compound	space group	functional	resistivity at 300 K [μΩ cm]
NaTaWB₆	R3m	DFT (r2SCAN)	15.9